First-principles data

The (100) surface of BaNiO2 in Cmcm (5.6 Å film) was studied in GAM (remark: doubtful: it includes the strain energy of another functional's geometry), where its surface energy σ equals 1.0 J m-2. A Co atom occupying a Ni lattice site in CdNiC2O6 in R-3 (substituted fraction x = 1/7) was studied in DFT-r2SCAN, where its lattice constant a equals 4.763 Å, its lattice parameter c equals 15.52 Å, its avg. dopant–NN distance (6 neighbors) equals 2.086 Å and its ΔV_atom/V_atom equals 0.278 %. Within PBEsol+D3(BJ), a neutral As vacancy (site 2 of 4) in In5GaAs4Sb2 in Pmm2 (24-atom cell, from the pure elements) (remark: doubtful: it includes the strain energy of another functional's geometry) is found to have an energy of formation of 2.6 eV. the Rb3TaSe2Po2(110) surface in Fmm2 (slab thickness = 17.0 Å) was studied in DFT-PBEsol, where its ionization energy equals 4.8 eV.